Calculated properties

orthorhombic Ta3W2Mo (space group Cmmm), neutral antisite molybdenum on the tantalum sublattice (MoTa) (next to 2 Mo and 6 W), 36-atom cell, from the pure elements; HSE06 (remark: doubtful: it includes the strain energy of another functional's geometry); E_f: 0.00 eV
rhombohedral Y8SiAs4S3 (space group R-3m), neutral arsenic-site vacancy (VAs) (site 1 of 2), 32-atom cell, from the pure elements; MACE-MPA-0 (machine-learned potential); E_f: 3.48 eV
tetragonal Cs4O5At (space group I4), neutral oxygen self-interstitial (O_i), 30-atom cell, from the pure elements; PBEsol; E_f: 1.72 eV
tetragonal ordered La7In0.5Al0.5 (space group P4/mmm), neutral aluminum self-interstitial (Al_i), 32-atom cell, from the pure elements; BEEF-vdW (remark: doubtful: it includes the strain energy of another functional's geometry); E_f: -0.13 eV
orthorhombic CaCuPtO4 (space group Imma), neutral platinum-site vacancy (VPt), 28-atom cell, from the pure elements; WC (remark: doubtful: it includes the strain energy of another functional's geometry); E_f: 3.35 eV
tetragonal Hf2NbAl (space group P4/mmm), neutral antisite niobium on the aluminum sublattice (NbAl), 32-atom cell, from the pure elements; PET-OMat-S (machine-learned potential); E_f: 1.66 eV
tetragonal YbRu2P2 (space group I4/mmm), neutral ytterbium-site vacancy (VYb), 25-atom cell, from the pure elements; rMS-RPBEl (remark: doubtful: it includes the strain energy of another functional's geometry); E_f: 3.62 eV
trigonal Ga6N4PAs (space group P3m1), neutral gallium self-interstitial (Ga_i), 36-atom cell, from the pure elements; r2SCAN (remark: doubtful: the cell, or its vacuum, may be too small for this result); E_f: 2.76 eV
orthorhombic Nb12PtSn3 (space group Pmmm), neutral niobium-site vacancy (VNb) (site 1 of 5), 32-atom cell, from the pure elements; HSE06 (remark: doubtful: it includes the strain energy of another functional's geometry); E_f: 2.62 eV
monoclinic Sb4O5Br2 (space group P21/c), neutral hydrogen interstitial (H_i), 44-atom cell, from the pure elements; PET-OMat-S (machine-learned potential); E_f: 0.17 eV
MgSc2MoO6 (space group R3), neutral Mg-on-Sc antisite (site 1 of 2), 40-atom cell, from the pure elements; PBEsol; E_f: 1.96 eV
monoclinic H2MnAsO5 (space group C2/c), neutral hydrogen-site vacancy (VH), 36-atom cell, from the pure elements; vdW-DF2 (remark: not the ground state; doubtful: it includes the strain energy of another functional's geometry); E_f: 1.02 eV